Q: What does PET-MAD-S 1.6 (machine-learned potential) give for In₂AlSb₂As [P3m1, trigonal] (remark: without LO-TO splitting)?
A: The highest zone-center phonon is 346 cm⁻¹.

Q: What does PET-OMat-S (machine-learned potential) give for PtIr₃GeSi₃ [Pm, monoclinic] (remark: without LO-TO splitting)?
A: The highest zone-center phonon is 412 cm⁻¹.

Q: What does PET-OMat-S (machine-learned potential) give for CdPb₄S₅ [P-6m2, hexagonal] (remark: without LO-TO splitting)?
A: The highest zone-center phonon is 263 cm⁻¹.

Task: estimate the MACE-MPA-0 (machine-learned potential) result for PbGe [F-43m, cubic] (remark: without LO-TO splitting).
Answer: highest zone-center phonon 151 cm⁻¹

Task: estimate the MACE-MPA-0 (machine-learned potential) result for FeNi₂Sn₃ [Cmmm, orthorhombic] (remark: without LO-TO splitting).
Answer: highest zone-center phonon 241 cm⁻¹

Q: What does DFT (PBE) give for Li₂ClF [P4/mmm, tetragonal] (uniaxially strained by +3% along [100]) (remark: without LO-TO splitting)?
A: The highest zone-center phonon is 499 cm⁻¹.

Q: What does DFT (PBEsol) give for a 2D sheet of InSbSeTe₂ (remark: without LO-TO splitting)?
A: The highest zone-center phonon is 182 cm⁻¹.

Task: estimate the MACE-MPA-0 (machine-learned potential) result for Ga₃InSb₄ [R3m, rhombohedral] (remark: without LO-TO splitting).
Answer: highest zone-center phonon 196 cm⁻¹

Task: estimate the PET-OMAD-S (machine-learned potential) result for a 2D sheet of yttrium chloride (under an in-plane biaxial strain of +1.5%) (remark: without LO-TO splitting).
Answer: highest zone-center phonon 294 cm⁻¹

Task: estimate the DFT (PBEsol) result for InGaAs2 [P3m1] (remark: without LO-TO splitting).
Answer: highest zone-center phonon 249 cm⁻¹

Task: estimate the DFT (PBEsol) result for Sn₂CO₆ [C2, monoclinic] (remark: without LO-TO splitting).
Answer: highest zone-center phonon 1025 cm⁻¹

Q: What does MACE-MPA-0 (machine-learned potential) give for Cu3MnSb2 [P4mm] (remark: without LO-TO splitting)?
A: The highest zone-center phonon is 175 cm⁻¹.

Task: estimate the PBE+D3(BJ) result for Mo₂Se₃Te [P3m1, trigonal] (+1.5% biaxial strain in (0001), no Poisson relaxation) (remark: without LO-TO splitting).
Answer: highest zone-center phonon 337 cm⁻¹

Task: estimate the DFT (PBEsol) result for IrCu [R-3m, rhombohedral] (remark: without LO-TO splitting).
Answer: highest zone-center phonon 266 cm⁻¹

Q: What does MACE-MPA-0 (machine-learned potential) give for La2GaBO6 [Fm-3m] (remark: without LO-TO splitting)?
A: The highest zone-center phonon is 698 cm⁻¹.

Q: What does PET-MAD-S 1.6 (machine-learned potential) give for BaMgF₂Cl₂ [Cm, monoclinic] (remark: without LO-TO splitting)?
A: The highest zone-center phonon is 500 cm⁻¹.

Q: What does r2SCAN meta-GGA give for hcp palladium [P6₃/mmc, hexagonal] (remark: without LO-TO splitting)?
A: The highest zone-center phonon is 214 cm⁻¹.

Q: What does GFN1-xTB (tight binding) give for SnSi3Ge4 [Pmm2] (remark: without LO-TO splitting)?
A: The highest zone-center phonon is 343 cm⁻¹.

Task: estimate the r2SCAN meta-GGA result for B₄PAsSb₂ [P3m1, trigonal] (remark: without LO-TO splitting).
Answer: highest zone-center phonon 748 cm⁻¹

Task: estimate the PET-OMat-S (machine-learned potential) result for C15 NaPt₂ (at a pressure of 2.5 GPa) (remark: without LO-TO splitting).
Answer: highest zone-center phonon 242 cm⁻¹

Q: What does SevenNet-0 (machine-learned potential) give for InGa5P4 [R3m] (remark: without LO-TO splitting)?
A: The highest zone-center phonon is 328 cm⁻¹.

Q: What does DFT (PBE) give for SrAgOF [P4/nmm, tetragonal] (at a pressure of 8 GPa) (remark: without LO-TO splitting)?
A: The highest zone-center phonon is 399 cm⁻¹.

Task: estimate the DFT (PBEsol) result for Mg₃ZnO₄ [P4/mmm, tetragonal] (at a pressure of 5 GPa) (remark: without LO-TO splitting).
Answer: highest zone-center phonon 618 cm⁻¹

Q: What does DFT-LDA give for cesium hexaiodostannate [Fm-3m, cubic] (uniaxially strained by +1% along [001]) (remark: without LO-TO splitting)?
A: The highest zone-center phonon is 164 cm⁻¹.